| formula | case | theory | remark | ¹⁷O quadrupole coupling C_Q (eQV_zz/h) [MHz] |
|---|---|---|---|---|
| amorphous InGaZnO4 (cooled at 3 K/ps) | O atom (bonded to 2 In and 2 Ga at 1.91 to 2.43 Å), defect-free, quenched sample 4 | LAK on r2SCAN geometries | such values missed their lab check; a learned potential made the glass; the sign means little, as η is near 1 | 2.58 |